Simulation summary

With SevenNet-0 (machine-learned potential), we obtain for AgCuAl2 (space group R3m) a bulk modulus of 107 GPa.